r²SCAN run on cubic Ca₂PdCu (Fm3̄m, No. 225) finished: density of states N(E) averaged over approximately EF ± 0.2 eV = 0.471 states/eV per atom, avg. Fermi velocity vF = 6.763 10⁵ m/s, Drude plasma energy ħω_p averaged over directions = 5.773 eV, ρ0λ averaged over transport directions = 12.30 10⁻¹⁶ Ω m²